LaRu4P12 in Im-3 by HSE06+D3 → net moment 0.0 μB/atom
Fe2Ge3 in P-4c2 by HSE06 → net moment 0.0 μB/atom
LaNi12B6 in Cmc21 by r²SCAN → net moment 0.0 μB/atom
Cu12Sb4S13 in I-43m by r²SCAN → net moment 0.0 μB/atom
ScRh3 in Pm-3m by SCAN → net moment 0.0 μB/atom
CaFe4Sb12 in Im-3 by HSEsol (remark: in its own antiferromagnetic order) → net moment 0.0 μB/atom
MgCu2-type CePt2 by B3LYP → net moment 0.4 μB/atom
CoTa2O6 in P42/mnm by GGA-PBE (remark: in its own antiferromagnetic order) → net moment 0.0 μB/atom